Compound; Space group; Case; Theory; Calculated band gap [eV]; observed
cubic ZrNbW₄; F4̄3m; -; HISS; 0.0; -
cubic MnAl₃; Pm3̄m; at 12 GPa; HISS; 0.0; MnAl3 (phase not stated) at ambient pressure: band gap 0 eV (metallic, no gap)
monoclinic Nb₂RuMo; C2/m; -; DFT-HSE06; 0.0; -
Sc2ZrSe4; Cmmm; -; HISS; 0.0; -